Simulation summary

Mn diffusion along the Σ5 (210)[001] symmetric tilt grain boundary in fcc Rh by RPBE (remark: the same calculation in r2SCAN missed its lab check) → segregation energy relative to the most stable site in bulk Rh (negative = favourable) -0.09 eV